{"formula": "monoclinic ZrHfCa2P4", "sg": "P2/m", "case": "same cell size and shape as Sr2HfZrP4", "xc": "HSE06", "theoretical VBM–CBM gap [eV]": 0.00}
{"formula": "B2Al4AsSb5", "sg": "P3m1", "case": "+4.5% shear strain between [0001] and [1-100]", "xc": "PBEsol", "energy relative to the unstrained structure [meV/atom]": 4.663, "stress in shear [GPa]": 1.344}